Computed values

We ran r²SCAN+rVV10 on a Si atom (bonded to 3 H, and to Co and Si of the surface) of intact adsorbed SiH3 on bare CoSi2(111) slab whose topmost trilayer is Si–Co–Si (surface coverage 0.91 nm⁻²) and found that its shortest Si-H bond distance is 1.49 Å, its longest Si–H bond length is 1.70 Å, its Si–Co(surf) bond length is 2.22 Å, its length of the Si–Si bond to the surface is 2.45 Å and its perpendicular height above the outermost heavy atom of the adsorbate-free substrate is 1.7 Å.